Computed values

TiSiO4 (P321), N substituting for O (next to 1 Si and 1 Ti), 12.5% N; PBEsol; total spin magnetic moment of the cell: 1 μB
BiSbSTe₂, lead at the bismuth position in a sheet, 1 out of 4; HSE06 (remark: doubtful); total spin magnetic moment of the cell: 0.499 μB; maximum atom-resolved spin moment: 0.053 μB
PbNi₄Hf₄Si₃ (#215), neutral antisite nickel on the hafnium sublattice (site 2 of 2), periodic cell with 24 atoms; PBE (remark: doubtful: the moment doesn't fit the electron count, so bands are partly filled on this k-mesh); total spin magnetic moment of the cell: 2.341 μB; maximum atom-resolved spin moment: 0.841 μB
PtCs₂F₆ (#225), oxygen at the fluorine position, 16.7% O-doped; AM05; total spin magnetic moment of the cell: 1 μB; maximum atom-resolved spin moment: 0.482 μB